{"compound": "Ga–P bond cleavage in Ga(OH)₂(H₂O)-PH₂ (a cluster model of GaP) by HF in aqueous solution", "system": "1 further explicit water, etchant at 1 M, pathway in which the metal is attacked first by the new group", "method": "ωB97M-V/SMD//B3LYP-D4", "remark": "this method missed its lab check; includes the metal's uptake of water; the metal may hold too few waters", "free energy of intermediate 2, with the bond unbroken and a new non-aqua ligand on the metal centre, relative to the isolated reactants at 25 °C [kJ/mol]": -11.1}
{"compound": "Si–N bond rupture upon H₃PO₄ attack on the silicon nitride model compound Si(NHSiH₃)(NH₂)₂-NH₂ in aqueous media", "system": "3 extra explicit H2O, [etchant] = 1 M, associative pathway", "method": "r2SCAN-D4/SMD//B3LYP-D4", "remark": "this method missed its lab check", "ΔG(IM2) relative to isolated reactants (adduct, T = 25 °C) [kJ/mol]": -32.3}